{"formula": "monoclinic BaPb2V6O18", "sg": "C2", "xc": "N12", "remark": "doubtful: the cell and its end members may not have kept one structure", "energy of mixing from BaV2O6 and PbV2O6 in the C222 structure [meV/atom]": -0.067}
{"formula": "Ba2PbV6O18", "sg": "C222", "xc": "vdW-DF2", "remark": "doubtful: it includes the strain energy of another functional's geometry", "energy of mixing from BaV2O6 and PbV2O6 in the C222 structure [meV/atom]": 1.173}